Calculated properties

Task: estimate the r2SCAN+U result for Ca2WMoO6 (P21/c).
Answer: mean atomic spin moment of tungsten including its induced spin density 1 Bohr magnetons and mean atomic spin moment of molybdenum including its induced spin density 3 Bohr magnetons

Q: What does DFT-r2SCAN give for Eu2TiSbO7 (Ima2)?
A: The E_f is -2.92 eV per atom.

Q: What does DFT-r2SCAN give for orthorhombic zirconium silver boride (ZrAgB) (Cmcm, No. 63)?
A: The cell volume per atom is 14.4 Å³/atom.

Q: What does r2SCAN shifted to the HSE06 gap+SOC give for Pb5ZnGa6S15 (Ama2)?
A: The theoretical onset energy in excess of the band gap E_g is 0.07 eV, the E_onset (direct absorption, α = 10/μm) is 2.93 eV, the direct optical absorption coefficient α at λ = 589 nm is 0.00 per μm and the ideal solar cell efficiency for a 0.5 μm thick absorber with direct absorption only is 8.7 %.

Task: estimate the r2SCAN+rVV10 result for monoclinic sodium promethium actinium selenide (Na2PmAcSe4) (P2/m, No. 10).
Answer: first-neighbor distance r(Pm–Se) 2.96 Å, first-neighbor distance r(Na–Se) 3.02 Å and first-neighbor distance r(Ac–Se) 3.07 Å

Task: estimate the DFT-r2SCAN result for hexagonal intermetallic Y2Mg3Cu (P6_3/mmc, No. 194).
Answer: avg. Bader charge (Y) 1.16 e and avg. Bader charge (Cu) -3.05 e

Q: What does DFT-r2SCAN give for hexagonal barium platinum oxide (BaPtO3) (P6_3cm, No. 185)?
A: The bulk-to-shear modulus ratio is 2.03, the longitudinal wave speed c_L is 3.99 km s⁻¹, the shear sound velocity is 2.18 km s⁻¹, the average speed of sound is 2.43 km s⁻¹, the characteristic Debye temperature Θ is 290 K and the minimum lattice thermal conductivity is 0.75 W m-1 K-1.

Q: What does r2SCAN+U give for BaLa2VO5 (Immm)?
A: The avg. Bader charge (Ba) is 1.53 e, the avg. Bader charge (La) is 2.00 e, the avg. Bader charge (V) is 1.56 e and the avg. Bader charge (O) is -1.42 e.

Q: What does r2SCAN+rVV10 give for rhombohedral La8Si3Te4S (R-3m, No. 166)?
A: The E_f is -1.59 eV per atom.

Q: What does r2SCAN+SOC give for tetragonal Rb2SiBrCl5 (I4mm, No. 107)?
A: The spin-splitting energy ΔE (VB) is 0.00 meV and the conduction-electron spin splitting is 0.00 meV.

Task: estimate the r2SCAN shifted to the HSE06 gap result for monoclinic Cu2Mg3(PO4)3 (C2/c, No. 15).
Answer: theoretical onset energy in excess of the band gap E_g 0.01 eV, E_onset (direct absorption, α = 10/μm) 5.57 eV, direct optical absorption coefficient α at λ = 589 nm 0.00 per μm and ideal solar cell efficiency for a 0.5 μm thick absorber with direct absorption only 8.1 %

Q: What does DFT-r2SCAN give for tetragonal intermetallic Ru4ZnAl5 (P4/mmm, No. 123)?
A: The Ru 4d partial density of states at the Fermi level per eV per Ru atom is 1.08, the Zn 3d partial density of states at the Fermi level per eV per Zn atom is 0.025 and the Al 3p partial density of states at the Fermi level per eV per Al atom is 0.20.